formula; symmetry; functional; first moment of the normalized tungsten partial phonon density of states [cm⁻¹]; first moment of the normalized molybdenum partial phonon density of states [cm⁻¹]
cubic intermetallic W₇Mo; Im3̄m; r²SCAN; 160; 218